First-principles data

HSE06-D3(BJ)//r²SCAN+rVV10 run on hydrogen-covered silicon (111) surface, neutral N atom on Si's site, A = 1.15 nm² per surface cell (remark: r2SCAN+rVV10 missed its lab check) finished: segregation energy from the eighth atomic layer to the top atomic layer, with that site's H gone to the gas as ½ H₂ (negative if favourable) = -0.93 eV